Computed values

## β-Si3N4(0001) bearing 6.0 NH2 and 6.0 NH per nm², following the adsorption of 2.7 HF per nm², reaction HF(g) → HF(surface, split or whole), 1.50 nm² slab cell
rev-vdW-DF2//r2SCAN+rVV10 results
remark: not checked against measurements
avg. reaction energy, initial coverage 1.3 nm⁻², final coverage as stated: -1.01 eV